DFT results

compound  space group  case  theory  result
NaMoO2  R-3m  -1.2% biaxial strain in the (0001) plane  r2SCAN meta-GGA  density of states within about 0.2 eV of the Fermi energy 0.240 states/eV per atom; ⟨vF⟩ 6.703 10⁵ m/s
trigonal HfMgCu2S4  P-3m1, No. 164  -  DFT (PBE)  E_form -0.8 eV atom⁻¹